{"compound": "Sc3Ru4Ga", "space_group": "P4/mmm", "system": "99Ru Mössbauer spectrum", "method": "DFT (r2SCAN)", "mean isomer shift against Ru metal [mm/s]": -0.25}
{"compound": "Ga2 Ru3 Zr1", "space_group": "P4/mmm, #123", "system": "ruthenium-99 Mössbauer spectra", "method": "DFT (r2SCAN)", "mean isomer shift against Ru metal [mm/s]": -0.45}
{"compound": "YZrRu", "space_group": "P-62m", "system": "99Ru Mössbauer spectrum", "method": "DFT (r2SCAN)", "mean isomer shift against Ru metal [mm/s]": 0.23}
{"compound": "Y4Ru3Pd", "space_group": "P4/mmm", "system": "99Ru Mössbauer spectrum", "method": "DFT (r2SCAN)", "mean isomer shift against Ru metal [mm/s]": -0.17}
{"compound": "Mo1 Ru5 Zr6", "space_group": "Cmmm, #65", "system": "ruthenium-99 Mössbauer spectra", "method": "DFT (r2SCAN)", "mean isomer shift against Ru metal [mm/s]": -0.04}
{"compound": "Ta5VRu6", "space_group": "Immm", "system": "99Ru Mössbauer spectrum", "method": "DFT (r2SCAN)", "mean isomer shift against Ru metal [mm/s]": 0.01}
{"compound": "Ti4MnRu3", "space_group": "P4/mmm", "system": "99Ru Mössbauer spectrum", "method": "DFT (r2SCAN)", "mean isomer shift against Ru metal [mm/s]": 0.05}
{"compound": "Ir1 Ru3 Sc4", "space_group": "I4/mmm, #139", "system": "ruthenium-99 Mössbauer spectra", "method": "DFT (r2SCAN)", "mean isomer shift against Ru metal [mm/s]": -0.15}